Task: estimate the r2SCAN+rVV10 result for BCl3 adsorption on GaN(0001) with F coverage of three quarters relative to the top Ga atoms (intact molecule, surface coverage 0.95 nm^-2) (remark: the slab has an unscreened polarization field; a bond of the surface opens).
Answer: slab deformation energy 1.73 eV, deformation energy of the adsorbate 1.85 eV, interaction energy (E_int) of the distorted fragments, adsorbate and surface -5.54 eV, nonlocal vdW term of the adsorption energy -0.43 eV, zero-point energy change upon adsorption (ΔZPE) 0.04 eV and highest-frequency harmonic mode of the adsorbate 975 cm^-1